Simulation summary

When SnGe (P6_3mc) is calculated with DFT (r2SCAN), the ε″ (interband, 3 eV) is 33 and the ε″ (interband, 5 eV) is 11.
We ran DFT (r2SCAN) on Ti2MoSn (Cmcm) and found that its ε″ (interband, 0.5 eV) is 48, its ε″ (interband, 0.75 eV) is 33, its ε″ (interband, 1 eV) is 34, its ε″ (interband, 1.25 eV) is 34, its ε″ (interband, 1.5 eV) is 30 and its ε″ (interband, 2 eV) is 25.
When BaNiGa (P2_13) is calculated with DFT (r2SCAN), the ε″ (interband, 3 eV) is 9.2 and the ε″ (interband, 5 eV) is 4.4.
We ran DFT (r2SCAN) on LaNi2RuB (P4/mmm) and found that its ε″ (interband, 3 eV) is 17 and its ε″ (interband, 5 eV) is 10.
When FrHgAs (P63/mmc) is calculated with r2SCAN+rVV10, the ε″ (interband, 3 eV) is 9.4 and the ε″ (interband, 5 eV) is 4.4.
We ran DFT (r2SCAN) on SrIrP (P2_13) and found that its ε″ (interband, 3 eV) is 11 and its ε″ (interband, 5 eV) is 4.4.
We ran DFT (r2SCAN) on Sc4RhAl (F-43m) and found that its ε″ (interband, 0.5 eV) is 80, its ε″ (interband, 0.75 eV) is 47, its ε″ (interband, 1 eV) is 47, its ε″ (interband, 1.25 eV) is 34, its ε″ (interband, 1.5 eV) is 25 and its ε″ (interband, 2 eV) is 21.
When MgCuAu6 (P4/mmm) is calculated with DFT (r2SCAN), the ε″ (interband, 3 eV) is 10 and the ε″ (interband, 5 eV) is 4.6.
We ran r2SCAN+rVV10 on PtSnBi3 (C2/m) and found that its ε″ (interband, 3 eV) is 15 and its ε″ (interband, 5 eV) is 6.7.
We ran DFT (r2SCAN) on NbNiCuZn (P4mm) and found that its ε″ (interband, 3 eV) is 16 and its ε″ (interband, 5 eV) is 9.5.
We ran DFT (r2SCAN) on Y2Fe3Ru (P63/mmc) and found that its ε″ (interband, 3 eV) is 16 and its ε″ (interband, 5 eV) is 5.7.
When CoPdAs4 (P2/m) is calculated with DFT (r2SCAN), the ε″ (interband, 3 eV) is 22 and the ε″ (interband, 5 eV) is 9.8.
We ran DFT (r2SCAN) on Mg2Cu3P (P6_3/mmc) and found that its ε″ (interband, 0.5 eV) is 46, its ε″ (interband, 0.75 eV) is 44, its ε″ (interband, 1 eV) is 43, its ε″ (interband, 1.25 eV) is 28, its ε″ (interband, 1.5 eV) is 25 and its ε″ (interband, 2 eV) is 20.
We ran DFT (r2SCAN) on Nb3Ni2Pt3 (Immm) and found that its ε″ (interband, 0.5 eV) is 85, its ε″ (interband, 0.75 eV) is 52, its ε″ (interband, 1 eV) is 50, its ε″ (interband, 1.25 eV) is 41, its ε″ (interband, 1.5 eV) is 36 and its ε″ (interband, 2 eV) is 33.
We ran DFT (r2SCAN) on Mn2Fe (I4/mmm) and found that its ε″ (interband, 0.5 eV) is 53, its ε″ (interband, 0.75 eV) is 41, its ε″ (interband, 1 eV) is 46, its ε″ (interband, 1.25 eV) is 36, its ε″ (interband, 1.5 eV) is 39 and its ε″ (interband, 2 eV) is 16.
We ran DFT (r2SCAN) on ScNbC2 (P6_3/mmc) and found that its ε″ (interband, 3 eV) is 6.8 and its ε″ (interband, 5 eV) is 12.
When Ca2YAu (P4mm) is calculated with DFT (r2SCAN), the ε″ (interband, 0.5 eV) is 74, the ε″ (interband, 0.75 eV) is 48, the ε″ (interband, 1 eV) is 27, the ε″ (interband, 1.25 eV) is 20, the ε″ (interband, 1.5 eV) is 18 and the ε″ (interband, 2 eV) is 7.4.
When Mg2ZrZn4 (Immm) is calculated with DFT (r2SCAN), the ε″ (interband, 3 eV) is 16 and the ε″ (interband, 5 eV) is 5.6.
We ran DFT (r2SCAN) on MgHf (R-3m) and found that its ε″ (interband, 3 eV) is 13 and its ε″ (interband, 5 eV) is 5.3.
We ran DFT (r2SCAN) on Nb6Ir7Al16 (Fm-3m) and found that its ε″ (interband, 0.5 eV) is 34, its ε″ (interband, 0.75 eV) is 43, its ε″ (interband, 1 eV) is 19, its ε″ (interband, 1.25 eV) is 20, its ε″ (interband, 1.5 eV) is 24 and its ε″ (interband, 2 eV) is 24.
We ran DFT (r2SCAN) on Li4AgGe (Cmcm) and found that its ε″ (interband, 0.5 eV) is 31, its ε″ (interband, 0.75 eV) is 19, its ε″ (interband, 1 eV) is 25, its ε″ (interband, 1.25 eV) is 24, its ε″ (interband, 1.5 eV) is 21 and its ε″ (interband, 2 eV) is 15.
When NbPt5Zn4 (P4/mmm) is calculated with DFT (r2SCAN), the ε″ (interband, 0.5 eV) is 51, the ε″ (interband, 0.75 eV) is 43, the ε″ (interband, 1 eV) is 41, the ε″ (interband, 1.25 eV) is 33, the ε″ (interband, 1.5 eV) is 23 and the ε″ (interband, 2 eV) is 18.
We ran DFT (r2SCAN) on Pd8Sn2B (Immm) and found that its ε″ (interband, 3 eV) is 9.8 and its ε″ (interband, 5 eV) is 5.9.
We ran DFT (r2SCAN) on LaPt2Ga (Pnma) and found that its ε″ (interband, 3 eV) is 14 and its ε″ (interband, 5 eV) is 7.1.